With r²SCAN, we obtain for an O atom (bonded to 3 In and 1 Zn; 2.87 Å from the defect) at an O vacancy holding two H (charge +2; as one H on metal and a hydroxyl; the missing O was bonded to 1 In and 2 Zn; nearest metals Zn at 1.9 Å, In at 2.2 Å, Zn at 2.4 Å, In at 3.1 Å and Zn at 3.6 Å) in amorphous multicomponent oxide with In, Ga and Zn cations in a mole ratio of 2:1:3 (remark: such values missed their lab check; a learned potential made the glass) a ¹⁷O C_Q of 3.76 MHz and a quadrupole asymmetry parameter η of 0.64.
With TASK on r2SCAN+rVV10 geometries, we obtain for a shorted capacitor of polar (Pca21) Hf0.5Zr0.5O2 (001) between NbN(001) electrodes (8 cation planes thick, ordered alloy, rock-salt NbN strained to fit the film, abrupt single-domain model, polarization counted from cubic fluorite) (remark: the same calculation in HSE06 missed its lab check; the electrode is strained by up to 6.6%; the film became distorted at an interface) an electron SBH at the interface on the tail side of the polarization vector of 2.51 eV, an electron barrier height for polarization directed toward the interface of 1.62 eV, a hole SBH at the interface on the tail side of the polarization vector of 2.83 eV and a p-type Schottky barrier with polarisation pointing towards the interface of 3.72 eV.
Calculations on the Ge_Nb defect 3.3 Å beneath the Si-terminated (10-12) surface of NbSi2 with r2SCAN+rVV10 on rescaled rev-vdW-DF2 geometries (remark: the same calculation in rev-vdW-DF2 missed its lab check on pure metals; metastable, as a structure with a displaced host atom lies lower) yield a Ge-for-Nb substitution energy vs. solid germanium and niobium of 4.34 eV and an energy of segregation from the corresponding site 4.1 Å deep to this site (negative if favorable) of -0.44 eV.
With r2SCAN+rVV10, we obtain for a cluster of 4 tantalum atoms on an octahedrally coordinated (1T) HfS2 monolayer (unreacted with the surface) (remark: this method missed its lab check; rests on an intact structure that is metastable against reacting with the surface; the flat form isn't level) an energy of the heaped or upright form less the flat-lying form of -0.42 eV.
Calculations on O at the coincidence interface of Cu(111) with C-terminated 3C-SiC(-1-1-1) (one solute atom per 0.72 nm², matched at 13:9 surface cells, rotated by 13.9°, SiC strained by -1.4% and -1.4%) with RPBE (remark: the same calculation in r2SCAN missed its lab check; an idealized interface, with no sites tried inside the SiC; includes a transfer of charge that parted faces wouldn't have) yield a Δ(2γ_int) per solute atom in the Rice-Wang model, solute on the SiC fracture surface (negative = embrittling) of -0.43 eV.
With r2SCAN+rVV10, we obtain for one Ag atom on free-standing monolayer GaS with one S vacancy in the upper face (where it lands from below) a Bader charge on the Ag atom of 0.54 e, a local magnetic moment on the Ag atom from Hirshfeld partitioning of 0.00 Bohr magnetons, a N↑ − N↓ of 1 Bohr magnetons and a r_min(Ag–S) of 2.59 Å.
With LAK on r2SCAN geometries, we obtain for ZnO (space group P63mc) doped with 2.6×10²¹ cm⁻³ Lu (6.25% of the Zn sublattice) (neutral dopants in a periodic supercell, undoped r2SCAN lattice parameters, without SOC) (remark: not checked against measurements) a shift of the lowest VBM sublevel (doped − undoped) of -0.593 eV, a spectral weight (SW) of the lowest of the levels split from the top of the valence band of 9 %, a doping-induced shift of the second-lowest sublevel of the split valence band edge of -0.008 eV and a weight of the second-lowest split VBM level in the spectral function of 76 %.
With r²SCAN, we obtain for substitutional Al on Mo sites at the MoSi2(110)/TiN(111) interface (tetragonal MoSi2, Ti-terminated TiN) (ground-state solute site, one solute per 0.71 nm² of interface, lattice-matched at 4:9 surface cells with a 0.1° twist, TiN strained by 0.9% and 0.6%) (remark: an idealized interface, with no sites tried inside the TiN) a distance between the aluminum solute and its closest silicon neighbor of 2.43 Å, a distance between the aluminum solute and its closest titanium neighbor of 2.63 Å, a distance between the aluminum solute and its closest molybdenum neighbor of 2.93 Å, a Q_Bader(Al solute) of 1.27 e, a Hirshfeld-projected local moment on the Al impurity atom of 0.00 Bohr magnetons and an Al solute Voronoi volume of 14.4 Å³.
Calculations on a Ga atom (bonded to 4 O at 1.85 to 1.87 Å) (the higher in coupling of 2 such) in gallium zinc oxide (amorphous, 5 Ga per 1 Zn) (defect-free, melt-quenched sample 2) with r2SCAN with semicore states (remark: such values missed their lab check; a learned potential made the glass) yield a ⁷¹Ga NMR quadrupolar coupling parameter C_Q of 21.0 MHz.
Calculations on H2O adsorbed on a full inhibitor layer of HCOOH (bound by HCOOH + NH2* → CHO2* + NH3; 4.3 per nm²) on a-Si3N4 with 4.3 NH2/nm² and 4.3 NH/nm² (cell footprint 1.16 nm²) with rev-vdW-DF2//r2SCAN+rVV10 (remark: r2SCAN+rVV10 missed its lab check on layers' densities and losses; one patch of a glass that a learned potential made; the slab has a lower form) yield a molecular E_ads, negative for exothermic adsorption of -0.45 eV.
Calculations on interstitial Fe in α-quartz SiO2 (P3221) (charge +2, spin 2, about C1 symmetry, nucleus: Si with 4 O at 1.58 to 1.67 Å, 2.85 Å from the atom with the most spin, mean of 2 alike) with DD-PBE0 on HSE06 geometries (remark: the isotropic part lacks core polarization) yield an isotropic ²⁹Si hyperfine parameter A_iso of -0.51 MHz and an axial component b of the ²⁹Si hyperfine tensor (A∥ = a + 2b) of -0.67 MHz.
With r2SCAN on HSE06 geometries, we obtain for N at a substitutional site (NGe) in diamond-cubic Ge (at the measured lattice, charge 0, spin 1/2, about C3v symmetry, nucleus: Ge with 1 N at 2.12 Å and 3 Ge at 2.49 to 2.50 Å, with the most spin, mean of 3 alike) (remark: probably depends on the cell's size; sensitive to the k-mesh) a spin density integrated over the atom's Voronoi cell of 0.086 electrons.